When TmFeRh2 (Fm-3m) is calculated with DFT (r2SCAN), the shear modulus is 43 GPa and the Young's modulus is 117 GPa.